First-principles data

3R-AgInO2, (11-20) plane strained biaxially by +1.6%
functional: PBEsol+D3(BJ)
total energy per atom referenced to zero strain: 6.110 meV per atom
mean in-plane normal stress in the tension-positive convention: 4.066 GPa

cubic CoW (#221)
functional: WC
remark: not the ground state
magnetic moment: 0.85 Bohr magnetons per atom

rhombohedral CuAlTe2 (#160), uniaxial [1-100] strain of +3%
functional: DFT-HSE06
volume per atom: 28.2 A^3/atom

trigonal Mo3SnS7Se (#156)
functional: GFN1-xTB (tight binding)
remark: doubtful: it relaxed to a cell whose proportions differ from the given one's by over 8%
volume per atom: 17.7 A^3/atom

tetragonal TiNi5Sb (#123)
functional: LAK
DOS within ~0.2 eV of EF: 0.581 states/eV per atom

orthorhombic Ta2Ru3Al (#65)
functional: optB88-vdW
formation energy from the elements: -0.52 eV atom⁻¹

rhombohedral Pb2Cd2S3Se (#166)
functional: PET-OMAD-S (machine-learned potential)
G_VRH: 26.50 GPa
isotropic Young's modulus in the Voigt–Reuss–Hill (VRH) scheme: 69.69 GPa
elastic stiffness c11: 93.66 GPa
elastic stiffness c12: 43.49 GPa
elastic stiffness c13: 49.88 GPa
elastic stiffness c33: 91.20 GPa

monoclinic ordered In0.25Al0.75N (#6), (010) plane strained biaxially by +2%
functional: DFT-r2SCAN
calculated direct gap Eg,dir: 2.288 eV

rhombohedral SrMg2As2O8 (#148)
functional: DFT-PBEsol
formation energy from the elements: -2.16 eV atom⁻¹

trigonal Sr2CaSe3 (#164)
functional: DFT-r2SCAN
theoretical density: 4.269 g/cm^3
mean distance to the closest neighbouring atom: 3.067 Å
length of lattice vector a: 4.360 Å
unit-cell edge length c: 10.69 Å
mean distance d_avg of the 6 nearest atoms from the Se site: 3.084 Å

hexagonal Sn3Cu2In (#187)
functional: DFT (LDA)
volume per atom: 20.7 A^3/atom

Mg2Cu3As (R-3m)
functional: DFT-HSE06
lowest optical phonon frequency at Γ (imaginary shown as negative): 79.86 cm-1

hexagonal ordered Si0.5Sn0.5 (#187), (0001) plane strained biaxially by -1%
functional: DFT-r2SCAN
lattice strain Δd/d0 of the (0001) planes: 0.323 %

hexagonal NaAlPH (#186), P = 7.5 GPa
functional: DFT-HSE06
calculated Eg: 2.86 eV

orthorhombic WPd2 (#71)
functional: DFT-PBEsol
room-temperature resistivity: 15.6 uOhm cm

trigonal Hf2PtSe6 (#164)
functional: rVV10
remark: without LO-TO splitting
highest optical phonon frequency at Γ: 217 cm-1